r²SCAN+rVV10+SOC run on neighbouring Cd_B + V_N pair in unsupported monolayer h-BN (remark: the conduction band edge is a weakly bound state; such values missed their lab check) finished: transition level below conduction band (+1/0) = 5.71 eV, transition level below conduction band (0/-1) = 0.94 eV
HSE06 run on hydrogen interstitial defect in amorphous In-Ga-Mg oxide of metal composition In:Ga:Mg = 1:1:1, number of atoms: 154, sample index: 5 (remark: a learned potential made the glass; not checked against measurements; the RPA puts such levels lower in energy) finished: transition level below conduction band (+1/-1, between each charge's most stable site, counting only the hydride at -1) = -0.82 eV, transition level below conduction band (+1/-1, between each charge's most stable site) = -0.48 eV
HISS run on self-trapped holes (a peroxide at charge +2) in amorphous Ga-Zn oxide (Ga:Zn = 1:5), location: within a few Å of O (VBM site), original bonds: Zn 1.90 Å, Zn 1.98 Å, Zn 1.98 Å, Zn 2.01 Å (remark: a learned potential made the glass; not checked against measurements, and a related check on crystals missed; a single hole may be bound too weakly; one site in one model; includes a lasting rearrangement of the glass) finished: transition level below conduction band (+2/+1) = 1.71 eV, transition level below conduction band (+1/0) = 2.73 eV, transition level above valence band (+2/+1) = 1.71 eV, transition level above valence band (+1/0) = 0.69 eV
DD-PBE0 run on substitutional Cl at the O site in a-InGaZnO with In:Ga:Zn = 1:4:1, O site, d(O–Ga) = 1.85, 1.90, 2.13 Å and d(O–Zn) = 2.20 Å in the defect-free cell (remark: a learned potential made the glass; not checked against measurements; one site in one model) finished: transition level below conduction band (+1/-1) = 0.29 eV
HSE06 run on an O vacancy in amorphous In-Ga oxide (In:Ga = 2:1), mean over 4 sites with 2 In + 2 Ga around the O site (remark: a learned potential made the glass; not checked against measurements; the RPA puts such levels lower in energy; some of its traps are shallow in r2SCAN, and may ionise in a larger cell; leaves out sites that trap nothing; at some sites another trap is over 1 eV lower) finished: transition level below conduction band (+2/0, with both charges kept at one site) = -0.32 eV
DD-PBE0 run on interstitial O in amorphous In2O3, at a site where it rests at charge 0 as a peroxide ion, with O bonded to In at 2.21 Å, In at 2.42 Å, and O bonded to In at 2.25 Å, In at 2.32 Å, In at 2.56 Å (remark: a learned potential made the glass; not checked against measurements, and a related check on crystals missed; a single hole may be bound too weakly; one site in one model) finished: transition level below conduction band (0/-1) = 0.93 eV, transition level below conduction band (-1/-2) = 1.29 eV, transition level above valence band (0/-1) = 1.57 eV, transition level above valence band (-1/-2) = 1.21 eV
HSE06 run on rutile TiO2, Ru_i center (remark: a lower state may be missing; less sure for a partly filled d or f shell; the host's gap is unsure; this method missed its lab check) finished: transition level below conduction band (+2/+1) = 0.16 eV
HSE06 run on self-trapped holes (a peroxide at charge +2) in amorphous In-Ga-Zn oxide (In:Ga:Zn = 2:3:1), within a few Å of an O site at EV, initially d(O–Ga) = 1.90 Å, d(O–Zn) = 1.96 Å and d(O–In) = 2.09 Å (remark: a learned potential made the glass; not checked against measurements, and a related check on crystals missed; a single hole may be bound too weakly; one site in one model) finished: transition level below conduction band (+2/+1) = 1.06 eV, transition level above valence band (+2/+1) = 1.78 eV
DD-PBE0 run on O vacancy in amorphous In-Ga-Sn-Zn oxide (In:Ga:Sn:Zn = 2:1:1:2), site average (remark: a learned potential made the glass; not checked against measurements; some of its traps are shallow in r2SCAN, and may ionise in a larger cell) finished: transition level below conduction band (+2/0) = -0.03 eV, transition level below conduction band (+2/0, after any downhill hop at each charge) = -0.22 eV, transition level below conduction band (+2/0, with both charges kept at one site) = 0.13 eV
r2SCAN run on hydrogen interstitial defect in amorphous In-Sn-Zn oxide of metal composition In:Sn:Zn = 1:1:1, number of atoms: 150, sample index: 3 (remark: a learned potential made the glass; not checked against measurements; the RPA puts such levels lower in energy) finished: transition level below conduction band (+1/-1, between each charge's most stable site, counting only the hydride at -1) = -1.21 eV
HSE06 run on a-Ga-Zn-O (Ga:Zn = 5:1) containing an O_i defect, site hosting a peroxide anion at net defect charge 0, cation–O distances 1.98 Å (Ga) and 2.02 Å (Zn) for one atom, 1.89 Å (Ga) and 2.06 Å (Zn) for the other (remark: a learned potential made the glass; not checked against measurements, and a related check on crystals missed; the RPA puts such levels lower in energy; one site in one model; includes a lasting rearrangement of the glass) finished: transition level below conduction band (0/-2) = 1.57 eV
HSE06 (relaxed in HSE06) run on oxygen interstitial defect in amorphous In-Ga-Zn oxide of metal composition In:Ga:Zn = 3:1:1, site hosting a peroxo group at defect charge 0, one O having Zn and In neighbors at 1.99 and 2.18 Å respectively, its partner three In at 2.15, 2.24 and 2.64 Å (remark: a learned potential made the glass; not checked against measurements, and a related check on crystals missed; the RPA puts such levels lower in energy; one site in one model; includes a lasting rearrangement of the glass) finished: transition level below conduction band (0/-2) = 0.52 eV
HSE06 run on Cl on O's site in amorphous In-Ga oxide (In:Ga = 1:2), at an O site originally bonded to Ga at 1.88 Å, Ga at 1.94 Å, Ga at 2.03 Å, Ga at 2.07 Å (remark: a learned potential made the glass; not checked against measurements; one site in one model; one of its charges may have a lower form; includes a lasting rearrangement of the glass) finished: transition level below conduction band (+1/-1) = -0.70 eV
HSE06 run on interstitial H in amorphous In-Sn-Zn oxide (In:Sn:Zn = 3:1:2), 145-atom sample no. 6 (remark: a learned potential made the glass; not checked against measurements; the RPA puts such levels lower in energy) finished: transition level below conduction band (+1/-1, between each charge's most stable site, counting only the hydride at -1) = -1.16 eV, transition level below conduction band (+1/-1, between each charge's most stable site) = -0.90 eV
HSE06 (relaxed in HSE06) run on interstitial H in amorphous In-W oxide (In:W = 5:1), 165-atom sample no. 3 (remark: a learned potential made the glass; not checked against measurements; the RPA puts such levels lower in energy) finished: transition level below conduction band (+1/-1, between each charge's most stable site, counting only the hydride at -1) = -0.53 eV, transition level below conduction band (+1/-1, between each charge's most stable site) = -0.04 eV
DD-PBE0 run on O_i in low-density a-InGaZnO4 (ρ = 4.75 g/cm³), at a site where it rests at charge 0 as a peroxide ion, with O bonded to Ga at 1.90 Å, In at 2.28 Å, and O bonded to Zn at 2.15 Å, In at 2.25 Å, In at 2.26 Å (remark: a learned potential made the glass; not checked against measurements, and a related check on crystals missed; a single hole may be bound too weakly; one site in one model; includes a lasting rearrangement of the glass; a lower form of another sort isn't counted) finished: transition level below conduction band (-1/-2) = 2.55 eV, transition level above valence band (-1/-2) = 1.60 eV